Hf6Sb2As (P-62m, hexagonal) by PET-OMat-S (machine-learned potential) → C44 68.15 GPa, ν (Hill average) 0.331, longitudinal wave velocity of the polycrystalline aggregate 3.907 km/s, polycrystalline transverse sound velocity 1.964 km/s, elastic-constant Debye temperature TD 237.2 K
ScFeRuCP (Cmc2_1, orthorhombic) by PET-OMat-S (machine-learned potential) → E_f -0.7 eV per atom
niobium tin sulfide NbSn3S8 (P2/m, monoclinic) by HSEsol → calculated Eg 0.0 eV
LaScNi4 (F-43m), Ta substituting for Sc, 1 in 4 by vdW-DF2 (remark: doubtful: it includes the strain energy of another functional's geometry) → ΔE_sub 2.3 eV
ordered Sc3In0.5Ga0.5 (P4/mmm, tetragonal), Ta at the Sc position (next to 4 In and 8 Sc), 1 out of 24 by optB88-vdW (remark: doubtful: it includes the strain energy of another functional's geometry) → ΔE_sub 0.9 eV
magnesium cyanamide (MgCN2) (R-3m, rhombohedral), Sn at the Mg position, 1 out of 8 by DFT (r2SCAN) → ΔE_sub 4.9 eV
Zn2GeSi2O8 (C2/m, monoclinic), neutral O-site vacancy (next to 3 Si and 1 Zn), periodic cell with 39 atoms by hybrid DFT (HSE06) → average outward displacement of the defect's nearest neighbors -0.125 angstrom, largest displacement of a host atom 0.605 angstrom
Ge5Si7 (Pmm2) by DFT (r2SCAN) (remark: doubtful) → mean clamped-ion dielectric constant 12.88, directionally averaged long-wavelength refractive index 3.589
zirconium vanadium telluride Zr2VTe6 (C2/m, monoclinic), sheet, 1-layer-thick film by r2SCAN+rVV10 → average DOS within approximately ±0.2 eV of the Fermi level 0.347 states/eV per atom, spin polarization ratio near the Fermi energy 54.13 %, maximum site-projected spin moment 1.918 μ_B
intermetallic CaNi2In2 (110) surface (C2/m, monoclinic), t_film = 11.1 Å by r2SCAN+rVV10 → surface energy γ 1.3 J m⁻²
HgZn3Te4 (Cm) by DFT (PBEsol) → bulk modulus B 48 GPa
GaS (C2/m) by DFT-LDA → CBM effective mass 0.28 m_0
barium strontium zinc fluoride BaSr2ZnF8 (P2/m, monoclinic), neutral F-site vacancy (3-fold site), periodic cell with 36 atoms by AM05 → total magnetic moment per cell 1 μ_B, maximum site-projected spin moment 0.503 μ_B
MnFe2Si (Fm-3m), Zn substituting for Mn, 25% Zn by DFT (r2SCAN) → average DOS within approximately ±0.4 eV of the Fermi level 0.565 states/eV per atom, spin polarization ratio near the Fermi energy 82.24 %, total magnetic moment per cell 7.002 μ_B, maximum site-projected spin moment 2.657 μ_B
ordered In2S1.5Se1.5 (100) surface (C2, monoclinic), t_film = 9.8 Å by DFT (PBEsol) → E_vac − E_VBM 5.9 eV
zirconium tin oxide Zr6Sn2O (P4/mnc, tetragonal), neutral Sn-site vacancy, periodic cell with 36 atoms by DFT (r2SCAN) → average DOS within approximately ±0.4 eV of the Fermi level 0.753 states/eV per atom
strontium magnesium phosphide Sr3MgP (Pm-3m, cubic), As at the P position, 1 out of 8 by v2-sregTM → average DOS within approximately ±0.4 eV of the Fermi level 0.880 states/eV per atom
intermetallic Y4Ag3Zn (P4/mmm, tetragonal) by DFT (PBEsol) (remark: without LO-TO splitting) → highest Γ-point phonon frequency 159 cm-1
Ag4Al3 (R3m), (11-20) surface, 7.3 Å film by SCAN+rVV10 (remark: doubtful) → average DOS within approximately ±0.2 eV of the Fermi level 0.359 states/eV per atom
ullmannite-type IrBiSe, Sn at the Bi position, 1 out of 8 by hybrid DFT (HSE06) (remark: doubtful: it includes the strain energy of another functional's geometry) → ΔE_sub 0.3 eV
Pb4CdS3Se2 (100) surface (I4mm, tetragonal), t_film = 4.2 Å by WC (remark: doubtful: it includes the strain energy of another functional's geometry) → surface energy γ 0.3 J m⁻²
intermetallic Fe5Co2Ni5 (C2/m, monoclinic) by DFT (PBEsol) → average DOS within approximately ±0.4 eV of the Fermi level 0.990 states/eV per atom, spin polarization ratio near the Fermi energy -44.56 %, maximum site-projected spin moment 2.620 μ_B
LiSr4B3N6 (Im-3m, cubic), neutral B-site vacancy, periodic cell with 28 atoms by r2SCAN+D3(BJ)-ATM → total magnetic moment per cell 1 μ_B, maximum site-projected spin moment 0.237 μ_B
Ni7As2Te (100) surface (I4/mmm, tetragonal), t_film = 5.7 Å by DFT (PBEsol) → work function 4.7 eV